Simulation summary

C₂N₄SrZn [P2₁/m], point defect Se_{N} (site 2 of 3), 1 in 16 by SevenNet-l3i5 (machine-learned potential) -> substitution energy 1.58 eV